Simulation summary

formula & case & theory & remark & result \\
\hline
the reaction SiN* → N* + Si* on Al/Rh-terminated RhAl(110) & - & optB88-vdW//rev-vdW-DF2 & not checked against measurements & Δ$_{r}$E for separately adsorbed species 0.54 eV \\
tetragonal (P42/nmc) ZrO2 with La on 6.25% of the cation sites and Ta on 6.25% of the cation sites & clamped to the polar phase's (001) plane at -2% biaxial strain, in its own lowest orientation, one quasi-random Zr28La2Ta2O64 cell & DFT-LDA & not checked against measurements & calculated VBM–CBM gap (counting any defect levels) 3.8 eV \\